Computed values

Compound, System, Theory, Sc–N distance to the leaving group [Å], Unsigned wavenumber of the imaginary mode [1/cm], Interatomic distance r(Sc-O) for the developing bond [Å], Angle of the bond being formed to the leaving-group bond [°]
first transition state in the aqueous cleavage of the Sc-N bond of ScCl2(H2O)-NHSc(OH)2(H2O) (a cluster model of ScN) by H2O2 (keeping its O-O bond), "3 further explicit waters, etchant at 1 mol/L, a path on which the metal first binds the new group; at this point: Sc-O forms", B3LYP-D4/C-PCM, 2.213, 84, 2.998, 69